Simulation summary

r²SCAN gives a neutral nickel-on-magnesium antisite defect (Ni_Mg) (14-fold site) in Mg₃Ni₂In₂ (space group R-3m) (28-atom cell, μi = μi(pure element)) a formation energy E_f of 0.36 eV.
MACE-MPA-0 (machine-learned potential) predicts that Cu₂Au₂In₅Sn₃ (space group Fmm2) has a bulk elastic modulus of 59 GPa.